Computed values

formula; symmetry; method; V/N [Å3/atom]
LuMg2RuO6; P1; DFT (r2SCAN); 11.2
SrZrGeO5; C2/c; DFT (PBEsol); 14.0